First-principles data

With DD-r2SCAN, we obtain for Fe_Ti in rutile titanium dioxide (N↑ − N↓ equivalent to 4 μB at q = 0 and 5 μB at q = -1) (remark: depends on the cell's size; the host also self-traps holes; such values missed their lab check) a vertical valence-band-to-defect transition energy, initial charge 0 of 1.99 eV.
Calculations on Cl on As's site in zinc-blende GaAs (F-43m) (net spin 0 μB at charge +2 and 1 μB at charge +1) with DFT-r2SCAN (remark: one charge is never the lowest (negative U); one charge would lose its carrier to a band; such energies were too low in their lab check) yield a vertical optical ionization energy, electron to the conduction band, initial charge state +1 of 0.41 eV and a vertical optical emission energy, defect to valence band, charge +1 before capture of 0.55 eV.